Simulation summary

transition-state theory on ωB97M-V//r²SCAN+rVV10 run on methylated amorphous SiO2 with 2.8 Si-CH3/nm² and 1.4 OH/nm² (model of SiOCH), reaction O-H* + Ru(EtCp)2 → O-Ru(EtCp)* + EtCpH (Ru(EtCp)2 = bis(ethylcyclopentadienyl)ruthenium) at a full inhibitor layer of butyl(dimethylamino)dimethylsilane (bound by SiMe2(nBu)(NMe2) + H* → SiC6H15* + C2H7N; 0.7 per nm²), in-plane cell area 1.45 nm², pressure of the gas 10 Pa (remark: not checked against measurements; one patch of a glass that a learned potential made; the slab may have a lower form; with estimated vibrations) finished: Arrhenius activation energy of the reaction from the adsorbed state (250 °C) = 2.86 eV, log10 of the rate constant of the reaction from the adsorbed state in s⁻¹ (250 °C) = -14.3, log10 of the reverse rate constant in s⁻¹ (250 °C) = 6.1, Arrhenius activation energy of desorption of the gaseous product (250 °C) = 1.42 eV, log10 of the rate constant of desorption of the gaseous product in s⁻¹ (250 °C) = 5.6, log10 of the reaction probability per collision (250 °C) = -26.7